Simulation summary

Ir6InB5 (C2/m, #12), 193Ir Mössbauer spectrum | r2SCAN | average Mössbauer isomer shift (IS) referenced to iridium metal: -0.10 mm/s
CdSO4·H2O (P2_1/c, #14) | r2SCAN | EFG tensor eigenvalue Vzz for Cd: 5.50 ×10²¹ V/m² | asymmetry parameter of the electric field gradient at Cd: 0.47 | EFG tensor eigenvalue Vzz for S: -1.06 ×10²¹ V/m² | asymmetry parameter of the electric field gradient at S: 0.68 | S NQCC (absolute value): 1.77 MHz | highest nuclear quadrupole resonance frequency of sulfur: 0.952 MHz
Cs2MnI4 (P2_1/m, #11) | HSE06 | calculated minimum direct band gap: 4.41 eV | calculated E_gap with SO coupling: 4.23 eV
TlCoScF6 (C2/m) | r2SCAN+U | average Tl Bader charge: 0.90 e | average Co Bader charge: 1.56 e | average Sc Bader charge: 2.25 e | average F Bader charge: -0.79 e
ScNi2B (P6_222, #180) | r2SCAN | plasma energy ħω_p: 1.23 eV | r.m.s. Fermi speed: 1.95 ×10⁵ m/s | electrical resistivity times electron MFP: 71.5 ×10⁻¹⁶ Ω m² | ħω_p,min: 1.04 eV | maximum plasma energy ħω_p: 1.55 eV | resistivity × MFP along the best axis: 54.4 ×10⁻¹⁶ Ω m²
W2Al3Ge (P1, #1) | r2SCAN | ρλ along the worst axis: 42.8 ×10⁻¹⁶ Ω m²
AgMgF3 (R-3c, #167) | r2SCAN | EFG tensor eigenvalue Vzz for F: 2.37 ×10²¹ V/m² | asymmetry parameter of the electric field gradient at F: 0.77
La2NiSb (Pnma, #62) | r2SCAN+rVV10 | normalized volume derivative of the magnetic moment, (V/M)(dM/dV): 2.14 | modulus of hydrostatic compression: 57.4 GPa
AgCuZnSnSe4 (I-4) | r2SCAN+rVV10 | C16: 0.9 GPa
Ca3AuAl3Si2 (P-62m, #189) | r2SCAN | ΔHf: -0.60 eV per atom
CsKGeSeS2 (C2/m, #12) | r2SCAN+rVV10 | effective hole mass parallel to b: 1.7 m_0 | out-of-plane hole effective mass (⊥ ab): 1.7 m_0 | effective mass of holes in the a direction: 9.3 m_0
CoSbS2 (R-3m) | r2SCAN | shear elastic modulus: 29.8 GPa | elastic modulus: 80.9 GPa | ν: 0.36 | ρ: 5.37 g/cc | modulus of hydrostatic compression: 94.6 GPa | universal elastic anisotropy index: 5.7